DFT results

the study of a defect in HSE06 (on r2SCAN's structures) predicts that a substitutional F impurity at the O site in Zn3(AsO4)(BO3) (Pna2_1, No. 33) has a dopant donor level below the conduction-band bottom, by HSE06 of 1.12 eV, a defect's acceptor level by HSE06, above the valence-band top of 3.28 eV and a defect's deepest level by HSE06, from the nearer band edge of 1.12 eV.